Calculated properties

formula	functional	work of separation [J m⁻²]	shortest film–substrate distance [Å]	contact potential difference Φ(BaNbO3) − Φ(Au) [eV]
BaNbO3 (111) on Au (111)	r2SCAN+rVV10	2.97	2.74	-1.07